{"formula": "hcp silver", "case": "initially HCP", "xc": "WC", "density of states within about 0.2 eV of the Fermi level [states/eV per atom]": 0.286, "mean Fermi velocity [10⁵ m/s]": 12.89}